Simulation summary

Formula  Symmetry  Case  Theory  Remark  Result
rhombohedral InGaSe2  R3m, No. 160  -  LDA  doubtful: the gap is so narrow that the bands may be crossed or inverted  computed smallest direct gap 0.130 eV
tetragonal CoRh  P4/mmm, No. 123  -  MACE-MPA-0 (machine-learned potential)  -  volume 12.7 Å³ per atom
(11-20) hexagonal HfMoN2 surface  P-6m2, No. 187  6.0-Å-thick slab  BLYP  -  computed band gap 0.00 eV
monoclinic Sc2AlN3  C2/m, No. 12  -  r2SCAN  -  computed widest gap near the Fermi level 0.898 eV; computed gap between filled and empty levels 0.898 eV
(10-10) AlN surface  -  5.4-Å-thick slab  LDA  -  surface energy 2.34 J/m²
trigonal ScGe2SbTe5  P3m1, No. 156  In dopant on a Ge site (site 2 of 2), 1 of 8 replaced  rev-vdW-DF2  -  lattice constant a 4.221 Å; lattice constant c 17.15 Å; mean distance from the doped site to its 6 nearest neighbours 3.094 Å; change in volume per atom 0.808 %
β-Ti3Au  Pm-3n  Hf substituting for Ti, 16.7% Hf  rSCAN  -  density of states within about 0.4 eV of the Fermi level 0.997 states/eV per atom
Au3Ag2  -  (001) film, film thickness ~7 Å, {110}-oriented with respect to the parent cubic axes  AM05  -  work function 4.20 eV
(100) orthorhombic TiMoSi2 surface  Pmn21, No. 31  3.9-Å-thick slab  PBEsol  -  work function 4.51 eV
(110) AlSb surface  -  10.9-Å-thick slab  r2SCAN  -  surface energy 0.66 J/m²
tetragonal WO3  P4/ncc  Mo substituting for W, 1 in 8  PBEsol  doubtful: the cells may differ in a second way, such as a distortion that only some of them made, so their differences needn't come from the stated change  substitution energy 0.72 eV
cubic In4SbAs3  P-43m, No. 215  Te dopant on a Sb site, 1 of 4 replaced  PBE  -  lattice constant a 6.323 Å; mean distance from the doped site to its 4 nearest neighbours 2.927 Å; change in volume per atom 0.815 %